First-principles data

With r2SCAN meta-GGA, we obtain for FeGeY(100) (I4/mmm) (6.0 Å film) a net magnetic moment of 0.63 μB/atom.
With BLYP+U, we obtain for Si incorporated on the Ni sublattice in NiO (R$\bar{3}$m) (1 in 14) a net spin moment of the cell of 0.000 μB and a largest spin moment on one atom of 1.731 μB.
Calculations on neutral antisite Al on the La sublattice in ordered LaPd$_2$In$_{0.5}$Al$_{1.5}$ (C222) (30-atom cell) with DFT (PBEsol) yield a density of states within about 0.4 eV of the Fermi level of 0.610 states/eV per atom.
Calculations on CuRh$_9$Ti$_2$ (P4/mmm) with r2SCAN meta-GGA yield a density of states within about 0.4 eV of the Fermi level of 0.873 states/eV per atom.
With HSE06 hybrid DFT, we obtain for Te incorporated on the Br sublattice in Ba$_2$BrF$_2$I (P4mm) (1 in 4) (remark: doubtful: two programs disagree under PBEsol) a largest spin moment on one atom of 0.728 μB.
Calculations on Li incorporated on the Au sublattice in Au$_4$Yb (C2/m) (1 in 24) with HSE12 yield a density of states within about 0.4 eV of the Fermi level of 0.260 states/eV per atom.
With HSE06 hybrid DFT, we obtain for Ba2Au4ZnGe3 (P-4m2) a density of states within about 0.4 eV of the Fermi level of 0.352 states/eV per atom, a shear modulus (Hill average) of 30.03 GPa, a Young's modulus (Hill average) of 78.52 GPa, an elastic constant C11 of 118.0 GPa, an elastic constant C12 of 27.41 GPa and an elastic constant C13 of 54.95 GPa.
With PBEsol+DMFT, we obtain for Sn incorporated on the Co sublattice in L21 AlCo$_2$Mn (1 in 16) a largest lasting moment of a d shell in the paramagnet of 3.260 μB and a largest instantaneous moment of a d shell of 3.475 μB.
Calculations on CaCuO$_2$ (Cmmm) with DFT (PBEsol) yield a density of states within about 0.2 eV of the Fermi level of 0.218 states/eV per atom.
With r2SCAN+D3(BJ)-ATM, we obtain for a neutral vacancy on the Se sublattice (next to 4 Pd) in CuPd$_5$Se$_8$ (I$\bar{4}$m2) (28-atom cell) a density of states within about 0.4 eV of the Fermi level of 0.487 states/eV per atom.
Calculations on Si incorporated on the Al sublattice in AlCr$_5$ (Cmmm) (1 in 4) with r2SCAN meta-GGA (remark: doubtful) yield a net spin moment of the cell of 11 μB and a largest spin moment on one atom of 2.555 μB.
With MEAM (force field), we obtain for CuNi$_5$(101) (P4/mmm) (7.2 Å film) a surface energy of 1.85 J/m2.